Simulation summary

| Compound | System | Theory | Remark | Result |
|---|---|---|---|---|
| O adatom on the Mo(110) surface with an initial Br areal density of 6.2 nm⁻² | slab area 1.12 × 10⁻¹⁴ cm² per cell | RPBE//rev-vdW-DF2 | the same calculation in rev-vdW-DF2 missed its lab check on clean surfaces | formation energy relative to H2O(g) and H2(g) -1.14 eV; adsorption energy difference from the bare surface (positive if weaker) 0.27 eV |
| CCHC adsorbed on Rh(111) precovered with 4.0 CH3C per nm² | 1.01 nm² cell | optB88-vdW//rev-vdW-DF2 | the same calculation in rev-vdW-DF2 missed its lab check on clean surfaces | formation energy relative to CH4(g) and H2(g) 4.06 eV; adsorption energy difference from the bare surface (positive if weaker) 0.06 eV |
| Ru(0001) with adsorbed Ru(CH2CHCH2)(CH2CHCH) | - | rev-vdW-DF2 | this method missed its lab check | formation energy referenced to solid Ru and gas-phase CH4 and H2 4.83 eV |
| N_O in a-InGaZnO4 | averaged over sites, E_F = CBM, ½N2 and ½O2 references | r2SCAN meta-GGA | a learned potential made the glass; not checked against measurements, and a related check on crystals missed | formation energy in charge state +1 5.59 eV; formation energy in charge state -1 4.11 eV |